Simulation summary

| Compound | Space group | System | Functional | Remark | Formation enthalpy [eV/atom] | experimental value |
|---|---|---|---|---|---|---|
| alpha-Si₃N₄ | - | - | LDA | doubtful: it includes the strain energy of another functional's geometry | -1.5 | formation enthalpy -850.9 kJ/mol, or -1.26 eV/atom (α) |
| Cd2AlCr3S8 | R-3m | - | PET-OMat-S (machine-learned potential) | - | -0.8 | - |
| monoclinic In₃GaSe₄ | P2₁/m | 2D sheet, thickness 1 layer | PBE+D3(BJ) | - | -0.4 | - |
| Ti₂AlC MAX phase | - | - | r2SCAN | doubtful: it includes the strain energy of another functional's geometry | -0.8 | - |